Simulation summary

Task: estimate the r2SCAN meta-GGA result for Hf at the Σ7 symmetric tilt grain boundary with [0001] tilt axis and (21-30) boundary plane in hcp Ru (substituting for Ru 2.3 Å from the boundary plane, one solute atom per 0.61 nm²) (remark: this method missed its lab check).
Answer: segregation energy relative to a substitutional site in bulk Ru (negative = favorable segregation) -0.79 eV